Computed values

Calculations on orthorhombic cadmium aluminate in Imma, no. 74 (under biaxial strain of +3% in the (001) plane) with PBEsol yield an average volume per atom of 10.9 Å³/atom.